DFT results

Q: What does harmonic transition-state theory on r2SCAN+rVV10//rev-vdW-DF2 give for the step Ni(CH2CHCH2)2* + H* → Ni(CH2CHCH2)* + CH3CHCH2* on NiSi2(111) with Si termination (remark: the same calculation in rev-vdW-DF2 missed its lab check on barriers; the saddle is only one stage's, and another may be higher; DFT didn't follow the whole path)?
A: The log10 k_fwd (s⁻¹ per site, unit coverages) at 200 °C is 4.5, the log10 k_fwd (s⁻¹ per site, unit coverages) at 300 °C is 6.2, the log10 k_fwd (s⁻¹ per site, unit coverages) at 400 °C is 7.3 and the log10 of the reverse rate constant in s⁻¹ at 300 °C, per site at unit coverages is 1.0.

Q: What does ωB97M-V//ωB97X-D3(BJ) give for the gas-phase dissociative ionization e⁻ + SbH2(OiPr) → SbH2 + OiPr⁺ (rearranged) + 2 e⁻ (remark: not checked against measurements)?
A: The thermochemical threshold Eth(0 K) is 8.28 eV.

Q: What does PBEsol give for Co-site Cu in cobalt monosilicide (P213, No. 198) (remark: not checked against measurements)?
A: The formation energy above that of the most favorable Cu site, at the Co-rich extreme where the formation energy of a native defect falls to zero is 1.79 eV, the formation energy above that of the most favorable Cu site, at the Si-rich extreme where the formation energy of a native defect falls to zero is 0.00 eV and the formation energy relative to the most stable Cu site, at the midpoint of the chemical potential range is 0.00 eV.

Task: estimate the PBEsol + Landauer transport result for Cu at the Σ9 (114)[1-10] symmetric tilt grain boundary in bcc Mo (substituting for Mo, 2.37 solute atoms per nm²) (remark: the same calculation in r2SCAN missed its lab check on pure metals' clean boundaries; may not be converged).
Answer: RA_doped − RA_clean -0.042 fΩ m², resistance-area product 0.798 fΩ m², mean electron reflectance 50.3 % and Landauer conductance per unit cross-sectional area 0.6301 ×10¹⁵ S/m²

Task: estimate the LAK on r2SCAN geometries result for an O atom (bonded to 4 In at 2.15 to 2.36 Å) in amorphous In-Ga-Zn oxide (In:Ga:Zn = 4:2:3) (defect-free, quenched sample 5) (remark: such values missed their lab check; a learned potential made the glass).
Answer: nuclear quadrupole coupling constant C_Q of ¹⁷O 2.47 MHz

Task: estimate the r2SCAN with spin–orbit coupling result for YPtGe (Pnma, No. 62) (r2SCAN-optimized geometry with lattice parameters b < a < c).
Answer: Sharvin conductance per unit area through the (111) plane 0.460 ×10¹⁵ S/m²

Q: What does r2SCAN on HSE06 geometries give for N-site O neighboring an Al vacancy defect in wurtzite aluminum nitride (P63mc, No. 186) (charge +1, spin 3/2, about Cs symmetry, nucleus: Al with 4 N at 1.87 to 1.89 Å, 1.89 Å from the atom with the most spin) (remark: a state with opposed spins is lower; the ground state is unsure)?
A: The aluminum-27 nuclear quadrupole coupling eQV_zz/h is 3.79 MHz and the ∫(ρ↑ − ρ↓) dV over the atom's Voronoi cell is -0.002 electrons.

Task: estimate the ωB97X-D3(BJ) result for gaseous NiCl2(AsH3) (name: (arsine)dichloronickel).
Answer: zero-point energy EZP 0.744 eV, lowest harmonic vibrational frequency 44 1/cm and largest harmonic wavenumber 2359 1/cm

Task: estimate the r2SCAN+rVV10 result for t-Hf0.5Zr0.5O2 (space group P42/nmc) co-doped with 12.5% Al and 6.25% Si on cation sites plus 3.12% compensating V_O per O site (zero external stress, random alloy modelled by one Hf13Zr13Al4Si2O62 SQS) (remark: not checked against measurements; the tetragonal cell is distorted, and is tetragonal only on average).
Answer: isotropic aggregate bulk modulus, (KV + KR)/2 165 GPa and GH 55 GPa

Task: estimate the harmonic transition-state theory on r2SCAN+rVV10//rev-vdW-DF2 result for the reaction O2* → 2 O* on Al-terminated RuAl(100) precovered with 16.7 O per nm² (1.07 nm² cell) (remark: the same calculation in rev-vdW-DF2 missed its lab check on clean surfaces' barriers; the surface itself rearranges; the layer rearranges into a lower form than its reference; the layer has a lower arrangement that the search missed; the barrier may be too high, as the path starts above the reactants' lowest state; counts from the reactant's rearranged layer; the top may be too high, as its layer is in a higher form than the reactant's; no saddle was found on the path).
Answer: log10 of the reverse rate constant in s⁻¹ at 300 °C, per site at unit coverages -64.1

Q: What does RPBE on rescaled PBEsol geometries give for a suspended (100)-oriented film, 0.42 nm in thickness, of cobalt aluminide (Pm-3m, No. 221) (3 atomic layers, Al-terminated on both sides, T = 300 K, transport along [010]) (remark: not checked against measurements)?
A: The ballistic conductance per unit width G/W is 5.65 G₀/nm, the Sharvin conductance per unit cross section GSh/A is 1.02 ×10¹⁵ S/m², the ballistic conductance per area normalized to the bulk value is 2.17, the conductivity normalised by its bulk value at the same constant τ is 2.34 and the majority-spin fraction of the ballistic conductance is 66 %.

Q: What does HSE06 give for As on Si's site next to Zn on Si's site in diamond cubic Si (Fd-3m) (charge +1, spin 1, about C3v symmetry, nucleus: Zn with 3 Si at 2.43 to 2.44 Å and 1 As at 2.44 Å, part of the defect and with the most spin) (remark: the ground state is unsure; probably depends on the cell's size)?
A: The quadrupole coupling constant of ⁶⁷Zn is -5.01 MHz, the EFG asymmetry (Vxx − Vyy)/Vzz is 0.00, the ∫(ρ↑ − ρ↓) dV over the atom's Voronoi cell is 0.233 electrons, the net s-electron spin within the atom's projector augmented-wave sphere is -0.006 electrons, the integrated p spin density inside the atomic PAW sphere is 0.115 electrons and the integrated d spin density inside the atomic PAW sphere is 0.014 electrons.

Task: estimate the r2SCAN+rVV10 result for epitaxial Nb strained to the in-plane lattice of Rh(100) (2 atomic layers).
Answer: Φ 4.83 eV, shortest distance between the first layer and substrate Rh atoms 2.81 angstrom, Bader charge per atom in the first layer 0.59 e, absolute Hirshfeld spin moment per atom of the top layer 0.00 Bohr magnetons and εd − EF (top layer) 0.95 eV

Task: estimate the r²SCAN result for Ti replacing Ru at the coherent twin interface with (111) twin plane in ruthenium metal (Fm-3m, No. 225) (remark: this method missed its lab check).
Answer: change in fault energy per 1% of sites, estimated for a dilute random solid solution -7.1 mJ/m²

Q: What does HSE06 give for interstitial O in amorphous Ga-Zn oxide (Ga:Zn = 5:1) (at a site where it rests at charge 0 as a peroxide ion, with O bonded to Zn at 2.05 Å, Ga at 2.11 Å, Ga at 2.34 Å, and O bonded to Ga at 1.83 Å) (remark: a learned potential made the glass; not checked against measurements, and a related check on crystals missed; one site in one model)?
A: The (0/2-) CTL above the VBM is 1.89 eV.

Task: estimate the LAK ΔSCF on r2SCAN geometries result for an O atom (neighbours Ga at 1.87 Å (which has 4 O), Ga at 1.89 Å (5 O), In at 2.02 Å (5 O)) in amorphous InGaO_x (In/Ga = 1/1) (melt-quench model no. 3, without defects) (remark: not checked against measurements; a learned potential made the glass).
Answer: core-electron binding energy shift ΔCEBE of O 1s from the O mean in the defect-free film 0.06 eV

Q: What does HSE06 on r2SCAN geometries give for a Ga atom (bonded to 4 O; 3.68 Å from the defect) at an O vacancy (charge +2; the missing O was bonded to 4 Zn; nearest metals Zn at 2.1 Å, Zn at 2.4 Å, Zn at 2.5 Å, Zn at 2.9 Å and Ga at 3.0 Å) in amorphous GaZnO_x (Ga/Zn = 1/2) (remark: such values missed their lab check; a learned potential made the glass; includes a lasting rearrangement of the glass)?
A: The NQCC C_Q for Ga-71 is 19.2 MHz.

Task: estimate the RPBE-D3//r2SCAN+rVV10 result for EtI adsorbed on amorphous SiO2 with 4.1 OH per nm² (associative (non-dissociative) adsorption at 0.69 nm⁻²) (remark: the same calculation in r2SCAN+rVV10 missed its lab check; one small patch, and a learned potential made the glass; the surface is metastable, as it has a lower form).
Answer: adsorption energy (negative if bound) -0.78 eV

Q: What does transition-state theory on r2SCAN+rVV10 give for one H2 molecule in OSG (SiCOH) with one methyl group per Si atom (modeled as Si22C22O33H66) (in the limiting constriction of one cell, whose centre lies 1.28 Å from the nearest atom of the undistorted network, shortest contact 2.20 Å for H···H) (remark: not checked against measurements; the glass is a bond-switching model; uncertain by an order of magnitude or more; a real film may be far more permeable)?
A: The log₁₀ gas permeability in mol·m/(m²·s·Pa), that cell, dilute limit, 25 °C is -16.5, the log₁₀ gas permeability in mol·m/(m²·s·Pa), that cell, dilute limit, 200 °C is -15.0 and the log₁₀ gas permeability in mol·m/(m²·s·Pa), that cell, dilute limit, 400 °C is -14.2.

Q: What does PBEsol give for (Zn, H) co-doped anatase TiO2 (1 Zn_Ti + 2 H_i in 8 f.u.) (most favorable arrangement found, no external stress) (remark: the same calculation in r2SCAN+rVV10 missed its lab check; these methods wrongly put other TiO2 phases below rutile)?
A: The relative energy (rutile = 0) is -16.3 meV per formula unit.

Task: estimate the r2SCAN on r2SCAN+rVV10 geometries result for a surface Ir atom (bonded to 9 Ir, and to As of the adsorbate; 0.1 Å above the adsorbate-free surface's top heavy atom) beside intact adsorbed AsH3 on bare (111)-oriented iridium surface (adsorbed at a surface density of 0.98 × 10¹⁴ per cm²) (remark: at best metastable, as a reacted form is lower).
Answer: ground-state QTAIM charge of Ir -0.15 e and net Bader charge of the core-ionized iridium atom, core-hole charge included -0.29 e

Q: What does r2SCAN-D4//ωB97X-D3(BJ) give for the gas-phase dissociative ionization e⁻ + TiO(OH)2 → TiO(OH) + OH⁺ + 2 e⁻ (remark: not checked against measurements)?
A: The thermochemical threshold Eth(0 K) is 18.31 eV.

Task: estimate the r2SCAN+rVV10 with PBEsol's Born charges and ε∞ result for perovskite SrTiO3:Ba (4 Ba_Sr per 8 f.u.) (one quasi-random cell, (001) film clamped to the lattice of SrMoO3, space group Cc, pseudocubic axes a ≤ b, single domain at 0 K and fixed strain) (remark: this method missed its lab check; functionals disagree over twofold along one direction; for one orientation of the dopants; the cell is polar, so this may be a frozen ferroelectric's response; omits the quantum motion that keeps real SrTiO3 non-polar).
Answer: lowest principal static dielectric constant 54.0, middle eigenvalue of ε_static 103 and static dielectric constant κ along the highest-permittivity principal axis 228

Q: What does TASK on r2SCAN geometries give for GaAs (space group F-43m) doped with Se to 1.4×10²¹ cm⁻³ (6.25% substitution of As) (neutral dopants in a periodic supercell, undoped r2SCAN lattice parameters, without SOC) (remark: not checked against measurements)?
A: The εF − εc for rigid undoped-host bands at matched electron concentration is 0.816 eV and the density of states at the Fermi energy for a rigid-band model of the pristine host with equal electron density is 6.2e+21 per eV per cm³.